Computed values

- orthorhombic CrFeP₂ (space group #26): r²SCAN volume dependence of the magnetic moment, ∂ln m/∂ln V 2.56, bulk modulus (K) 145 GPa
- Suzuki-type Li₆MgBr₈: r²SCAN K0 25 GPa
- HfZr2Ga9 (space group P4/mmm): r²SCAN occupation n_5d per Hf atom 3.3, centre of gravity of the occupied Hf 5d states with respect to the Fermi energy -3.24 eV, occupation n_4d per Zr atom 3.3, centre of gravity of the occupied Zr 4d states with respect to the Fermi energy -3.01 eV, occupation n_4s per Ga atom 1.1, centre of gravity of the occupied Ga 4s states with respect to the Fermi energy -6.85 eV
- tetragonal AgB₂O₄ (space group #122): r²SCAN occupation n_4d per Ag atom 9.4, barycentre of the filled part of the Ag 4d band referenced to the valence band edge Ev -3.34 eV, occupation n_2p per B atom 1.1, barycentre of the filled part of the B 2p band referenced to the valence band edge Ev -6.66 eV, occupation n_2p per O atom 4.9, barycentre of the filled part of the O 2p band referenced to the valence band edge Ev -4.30 eV
- monoclinic La₄AuAsSe₂ (space group #10): r2SCAN+rVV10 imaginary dielectric function ε2 (interband only) at 0.5 eV 41, imaginary dielectric function ε2 (interband only) at 0.75 eV 31, imaginary dielectric function ε2 (interband only) at 1 eV 16, imaginary dielectric function ε2 (interband only) at 1.25 eV 13, imaginary dielectric function ε2 (interband only) at 1.5 eV 10, imaginary dielectric function ε2 (interband only) at 2 eV 3.4
- Rh2IrCu (space group P4/mmm): r²SCAN mean Bader effective charge QB of Rh -0.06 e, mean Bader effective charge QB of Ir -0.04 e, mean Bader effective charge QB of Cu 0.16 e
- orthorhombic CaIrZnIn (space group #36): r²SCAN imaginary dielectric function ε2 (interband only) at 3 eV 11, imaginary dielectric function ε2 (interband only) at 5 eV 4.7
- rhombohedral RbCdAsO₄ (space group #148): r2SCAN shifted to the HSE06 gap zero-frequency electronic refractive index 1.68, electronic dielectric constant 2.81, 589 nm refractive index 1.70, static electronic birefringence 0.002, birefringence value (Δn) at λ = 589 nm 0.003, Abbe's number 40
- orthorhombic NaYbMnO₃ (space group #63): r2SCAN+U size of the spin moment per ytterbium atom with spin-orbit interaction included 0.83 μ_B, size of the spin moment per manganese atom with spin-orbit interaction included 3.71 μ_B
- SrAu2Si2 (space group I4/mmm): r²SCAN Fermi-level DOS including spin-orbit effects 0.42 per eV per atom
- triclinic CaAgF₅ (space group #2): r²SCAN occupation n_4d per Ag atom 8.9, barycentre of the filled part of the Ag 4d band referenced to the valence band edge Ev -3.29 eV, occupation n_2p per F atom 5.6, barycentre of the filled part of the F 2p band referenced to the valence band edge Ev -2.08 eV
- monoclinic PbYbF₆ (space group #12): r²SCAN formation enthalpy -3.09 eV atom⁻¹